| formula | space group | theory | remark | formation energy [eV per atom] |
|---|---|---|---|---|
| Au2Al2SeS3 | P1 | WC | doubtful: it includes the strain energy of another functional's geometry | -0.7 |